Simulation summary

Task: estimate the r2SCAN+rVV10 result for a film of Re(0001) (P6$_3$/mmc) on ZrO$_2$(101) (P4$_2$/nmc) (remark: this method failed a lab check: work of separation).
Answer: separation work 1.67 J/m²

Task: estimate the DFT (r2SCAN) result for a (11$\bar{2}$3)-oriented Ca$_2$MgNi$_{16}$ surface in R3m, No. 160.
Answer: surface energy 1.81 J/m²

Q: What does r2SCAN+rVV10 give for Ta(110) in contact with Ta-terminated Ta$_2$N(10$\bar{1}$1) (ε-Fe2N type)?
A: The ideal work of separation (W$_{sep}$) is 4.63 J/m², the work of adhesion (lesser of the work of separation and twice the metal surface energy) is 4.63 J/m², the wetting angle θ is 51.7 deg and the interface spacing is 1.77 angstrom.

Task: estimate the r2SCAN+rVV10 with HSE06 band edges result for I4/mmm Na4OI2(001) on P-3m1 AgScSe2(10-10).
Answer: VBO (Na$_4$OI$_2$ − AgScSe$_2$) 0.108 eV and CBO (Na$_4$OI$_2$ − AgScSe$_2$) 2.48 eV

Task: estimate the r2SCAN+rVV10 result for Mo0.25W0.75Te2 on PtSe2.
Answer: areal binding energy 16.2 meV/Å², interlayer separation 3.67 angstrom and interface dipole potential step -0.198 eV

Task: estimate the r2SCAN+rVV10 with HSE06 band edges result for TiN(001) in contact with YF$_3$(010) (β-YF3 type).
Answer: Schottky barrier to the conduction band 2.24 eV

Q: What does r2SCAN+rVV10 give for a film of HfS$_2$(0001) (P$\bar{3}$m1) on ZrO$_2$(101) (P4$_2$/nmc)?
A: The separation work is 0.440 J/m², the shortest interatomic distance across the interface is 3.12 angstrom and the interfacial dipole energy is -0.627 eV.

Task: estimate the HSE06+SOC result for GaAs/In0.5625Ga0.4375P on In0.625Al0.375P(001).
Answer: CBO (In$_{0.5625}$Ga$_{0.4375}$P − GaAs) 0.151 eV, VBO (GaAs − In$_{0.5625}$Ga$_{0.4375}$P) 0.470 eV, calculated band gap of GaAs 1.11 eV and calculated band gap of In$_{0.5625}$Ga$_{0.4375}$P 1.74 eV

Q: What does r2SCAN+rVV10 give for a film of In(110) (I4/mmm) on Ta$_5$N$_6$(10$\bar{1}$0) (P6$_3$/mcm), coincidence cell 3?
A: The separation work is 2.34 J/m², the shortest interatomic distance across the interface is 2.58 angstrom and the V$_{CPD}$ is 0.108 eV.

Q: What does DFT (r2SCAN) give for a (110)-oriented Y$_2$Si surface in I4/mmm, No. 139?
A: The workfunction is 2.43 eV.

Task: estimate the dielectric-dependent PBE0 result for a film of amorphous Hf$_{0.8}$B$_{0.2}$O$_{1.9}$ on GaN (remark: a learned potential made the glass).
Answer: calculated gate dielectric bandgap 6.32 eV

Task: estimate the r2SCAN+rVV10 with HSE06 band edges result for Sc$_4$C$_3$(100) (I$\bar{4}$3d) contacted by TiAl(001) (P4/mmm) (remark: this method failed a lab check: a barrier's change between two metals on one substrate).
Answer: Schottky barrier to the conduction band 0.485 eV and Schottky barrier to the valence band 0.484 eV

Q: What does r2SCAN+rVV10 with HSE06 band edges give for Ir(111) in contact with Zr-terminated SrZrO$_3$(010) (orthorhombic perovskite type)?
A: The Schottky barrier to the conduction band is 2.56 eV.

Q: What does r2SCAN+rVV10 with HSE06 band edges give for Pa-3 RuSe2(100) on I4/mcm KN3(001)?
A: The VBO (RuSe$_2$ − KN$_3$) is 1.32 eV and the CBO (RuSe$_2$ − KN$_3$) is -2.97 eV.

Q: What does r2SCAN+rVV10 give for a film of LaSeF(10$\bar{1}$0) (P6$_3$/mmc) on NaBr(100) (Fm$\bar{3}$m)?
A: The separation work is 0.516 J/m², the shortest interatomic distance across the interface is 2.10 angstrom and the interfacial dipole energy is 0.126 eV.

Task: estimate the DFT (r2SCAN) result for tetragonal barium dioxide.
Answer: work of adhesion W$_{ad}$ on Ag(111) (r2SCAN) 0.28 J/m², r²SCAN-calculated excess energy per unit area of the interface with Ag(111) 0.97 J/m² and r2SCAN wetting ratio with Ag(111) 0.15